HISS gives a monoclinic Ta₂SnO₆(010) slab (space group C2/m) (3.8 Å film) a calculated smallest direct gap of 3.382 eV.

mTASK gives trigonal TeP₂O₆F₂ (space group P-3) a calculated smallest direct gap of 5.208 eV.

rVV10 gives a 2D slab of monoclinic CaBiBS₄ (space group C2/m) (1 layer) a calculated smallest direct gap of 2.327 eV.

HSE12 predicts that a tetragonal ordered Hf₀.₅Zr₀.₅SnS₄(100) slab (space group I-4m2) (12.5 Å film) has a calculated smallest direct gap of 1.856 eV.

hybrid DFT (HSE06) gives the (110) surface of Pb4SnTe5 (space group I4/mmm) (9.6 Å film) a calculated smallest direct gap of 1.101 eV. In experiments on Pb0.8Sn0.2Te (alloy, Fm-3m), the band gap is 0.21 eV (300 K, p-type, electrolyte contact, near-surface region, capacitance-voltage extrapolation).

HISS predicts that an orthorhombic ordered In₀.₆Al₀.₄P₀.₈As₀.₂(010) slab (space group Imm2) (8.1 Å film) has a calculated smallest direct gap of 2.472 eV.

r²SCAN+D3(BJ) gives a 2D slab of monoclinic Nb₂Sn₃S₁₀ (space group C2/m) (2 layers) a calculated smallest direct gap of 0.339 eV.

HSEsol predicts that KAgF6 (space group R-3m) has a calculated smallest direct gap of 3.609 eV.